Calculated properties

Calculations on Hg$_2$Cs$_2$Se$_3$ (C2/m, #12) with hybrid DFT (HSE06) yield a mean first-shell distance at the Se site of 2.731 Å.
With hybrid DFT (HSE06), we obtain for Ge$_2$Se$_5$ (C2/m, #12) a mean first-shell distance at the Se site of 2.658 Å.
Calculations on SrSe4 (C2/c) with DFT (PBEsol) yield a mean first-shell distance at the Se site of 2.479 Å.
Calculations on ZrTeSe2 (Pm) with r²SCAN+D3(BJ) yield a mean first-shell distance at the Se site of 2.742 Å.
With DFT (r2SCAN), we obtain for Y5Mo2Se12 (C2/m) a mean first-shell distance at the Se site of 2.772 Å.
With DFT (PBEsol), we obtain for TlAsP$_2$Se$_6$ (P2$_1$, #4) a mean first-shell distance at the Se site of 2.248 Å.
Calculations on C2H4N2NiSe4 (P21/c) with rVV10 yield a mean first-shell distance at the Se site of 1.896 Å.
With DFT (r2SCAN), we obtain for Ti$_3$Se$_5$ (C2/c, #15) a mean first-shell distance at the Se site of 2.572 Å.